First-principles data

| crystal | symmetry | system | theory | remark | result |
|---|---|---|---|---|---|
| GaIn$_{2}$La$_{3}$(10$\bar{1}$0) slab | #164 | 4.7-Å-thick slab | GGA-PBEsol | - | electronic density of states near the Fermi level (within about 0.2 eV) 1.135 states/eV per atom |
| BiSF | #156 | - | HSE12 | - | calculated band gap 2.4 eV |
| Ba2UCuO6 | I4/m | F substituting for O (4-fold site), 1 in 18 | HSE | doubtful: it includes the strain energy of another functional's geometry | substitution energy -0.5 eV |
| TiHf$_{4}$S$_{10}$ | #164 | Sb replacing Ti (SbTi), on 1 of 4 sublattice sites | TM | doubtful: it includes the strain energy of another functional's geometry | substitution energy 3.2 eV |